monoclinic HfO2, Sr–W defect pair (Sr_Hf–W_Hf), in its lowest form at each charge by DD-r2SCAN (remark: not checked against measurements) -> (1−/2−) CTL above the VBM 4.37 eV, pressure coefficient of the (-1/-2) transition level relative to the valence band maximum 34 meV/GPa, pressure derivative of the (-1/-2) level depth below the conduction-band minimum -26 meV/GPa
YAG (Y3Al5O12) (Ia-3d, #230), Ba-on-Al substitution (Ba_Al), on the 24d site with 4 O neighbours at a mean 1.77 Å by r2SCAN with HSE06 band edges + a polaron self-interaction correction (remark: a lower state may be missing; a charge may not be stable; the host's gap may be too narrow; the carriers probably lie mostly on the host's atoms; this method missed its lab check) -> (0/1−) CTL above the VBM 2.20 eV, (0/1−) CTL below the CBM 4.06 eV
zinc-blende InP (F-43m), C on P's site next to P on In's site, in its lowest form at each charge by HSE -> (1+/0) CTL above the VBM 1.28 eV, pressure coefficient of the (+1/0) transition level relative to the valence band maximum 34 meV/GPa, pressure derivative of the (+1/0) level depth below the conduction-band minimum 54 meV/GPa
zeta-Nb2O5, N interstitial (N_i) by G0W0@r2SCAN + r2SCAN relaxation energies (remark: a lower state may be missing; the guest may have taken a host atom's site; an unsure finite-size correction; the host's gap is unsure; a doubtful quasiparticle; not converged with the cell's size; not checked against measurements) -> (5+/3+) CTL above the VBM 1.72 eV
bixbyite In2O3, Se-on-O substitution (Se_O), net spin 1 μB at charge +1 and 0 μB at charge 0 by DD-r2SCAN (remark: one charge is never the lowest (negative U)) -> (1+/0) CTL above the VBM 1.80 eV, (1+/0) CTL below the CBM 1.72 eV
MgZnO2 (Pmc21), interstitial H, an ordered alloy by r2SCAN with HSE06 band edges (remark: a lower state may be missing; the host's gap may be too narrow) -> (1+/1−) CTL above the VBM 3.69 eV, (1+/1−) CTL below the CBM 0.17 eV
α-Al2O3 (R-3c), Hf on Al's site next to interstitial O, in its lowest form at each charge by HSE (remark: not checked against measurements) -> (1+/1−) CTL above the VBM 3.42 eV, pressure coefficient of the (+1/-1) transition level relative to the valence band maximum -3 meV/GPa, pressure derivative of the (+1/-1) level depth below the conduction-band minimum 55 meV/GPa
ordered Hf0.5Zr0.5O2 (Pc, #7), oxygen–zirconium divacancy (V_O–V_Zr), on the O site with 2 Hf + 1 Zr neighbours at a mean 2.11 Å, net spin 0 μB at charge +2 and 1 μB at charge +1, in a metastable form at charge +2 by DD-r2SCAN (remark: the host itself traps this carrier about as well) -> (2+/1+) CTL above the VBM 0.20 eV, (2+/1+) CTL below the CBM 6.13 eV